When the reaction AlCl3* → AlCl2* + Cl* on Al/Ni-terminated NiAl(110) precovered with 2.4 acac per nm² (1.64 nm² cell, acac: acetylacetonate) is calculated with harmonic transition-state theory on RPBE//rev-vdW-DF2 (remark: the saddle has no imaginary mode on a rigid slab; may be too fast, as any rise to the separated fragments isn't counted), the log10(k_f/s⁻¹) at 200 °C is 8.4, the log10(k_f/s⁻¹) at 300 °C is 9.0, the log10(k_f/s⁻¹) at 400 °C is 9.5 and the log₁₀ of the reaction probability per gas-surface collision at 300 °C, without blocking by the layer is -7.5. We ran PBEsol on HSE06 geometries on a Nb_Hf-F_i pair in monoclinic hafnia (P2_1/c) (charge -2, spin 1, about C1 symmetry, nucleus: Nb with 7 O at 2.07 to 2.33 Å, part of the defect and with the most spin) (remark: transition-metal guests' couplings missed their lab check; much of the isotropic part may be the PAW potential's error; the PAW potential put a test molecule's isotropic part far off; the orbital term is left out, and may be large) and found that its isotropic hyperfine parameter a(⁹³Nb) is -119 MHz. We ran HSE on an N atom (bonded to 3 Ga at 1.84 to 1.85 Å; 2.1 Å from the defect's centre; 6.2 Å into the GaN from the interface at the N face (000-1) of GaN) at a Ga vacancy (charge -3; 6.1 Å into the GaN from the interface at the Ga face (0001) of GaN) in a stack of Al2O3 on GaN(0001) (remark: one small model of the interface; the glass has partly ordered) and found that its IAO atomic charge of nitrogen in the electronic ground state is -0.92 e. We ran TASK on r²SCAN geometries on Zn2SnO4 (P4122) with substitutional Sb_Zn on 3.12% of Zn sites, 7.7×10²⁰ /cm³ (ordered array of neutral impurities, 4 nearest-neighbor O, pure host's r2SCAN lattice, local symmetry 2, spin-orbit coupling neglected) (remark: the same calculation in HSE06 missed its lab check) and found that its theoretical ΔE_g on doping (host-like band edges) is 0.224 eV.